| compound | space group | case | functional | remark | low-frequency dielectric constant | observed |
|---|---|---|---|---|---|---|
| LiAg3TiS4 | P-43m, No. 215 | - | GGA-PBEsol | - | 14.8 | - |
| SrAg2Se2 | P-3m1, No. 164 | - | r2SCAN+D4 | doubtful | 13.5 | - |
| K2NaLiZn2S4 | C222, No. 21 | - | r²SCAN | - | 11.9 | - |
| Ba2Al3GaO8 | P1, No. 1 | - | GGA-PBEsol | - | 12.1 | - |
| SnGeSiO6 | P312, No. 149 | - | r2SCAN+D3(BJ)-ATM | - | 11.4 | - |
| Zr2N2O | I4/mmm, No. 139 | - | GGA-PBEsol | doubtful: it relaxed to a cell whose proportions differ from the given one's by over 8% | 14.9 | - |
| BeZn2Te3 | Cc, No. 9 | - | GGA-PBEsol | - | 10.6 | - |
| CsNa2TlCl4 | P2/m, No. 10 | - | GGA-PBEsol | - | 13.6 | - |
| Cs2Al2As2S | C2/m, No. 12 | - | GGA-PBEsol | - | 11.1 | - |
| Tl2ZrF6 | P-3m1, No. 164 | at 7.5 GPa | GGA-PBEsol | - | 16.4 | - |
| K2Sn2Se5S | P1 | - | GGA-PBEsol | doubtful | 13.1 | - |
| coesite (SiO2) | C2/c | +2.4% biaxial strain in the (100) plane, other dimensions held | r²SCAN | - | 5.0 | unstrained SiO2 (amorphous): static permittivity 3.9 (298 K) |